First-principles data

HSE06 ΔSCF on r²SCAN+rVV10 geometries gives an F atom (in C5HF6O2, which has no bond to the surface; bonded to C; one of 6 alike) of reacted hexafluoroacetylacetone (enol) (split into C5HF6O2 (with no bond to the surface) and H (on O)) on GaN(0001) with 0.75 ML OH and 0.25 ML H2O together capping every top Ga atom (adsorption density 0.95 nm⁻²) (remark: its lab check passed, but had no case like this; the slab has an unscreened polarization field; the surface is metastable, as it has a lower form; the slab's own field lowers the top's lines by roughly 0.2 eV against the substrate's; other products may be lower) a F 1s core-level binding energy (CLBE, from the surface's pre-adsorption vacuum level, aligned to one measured peak) of 692.96 eV.
DFT (r2SCAN) predicts that interstitial P in amorphous WSi2 (starting positions at the largest voids, after relaxation, mean over sites) (remark: this method missed its lab check; a learned potential made the glass; single hops understate the barrier to diffusion) has a lowest barrier for a single hop of 1.05 eV and a solution energy at the easiest hop's saddle against bulk P of 1.37 eV.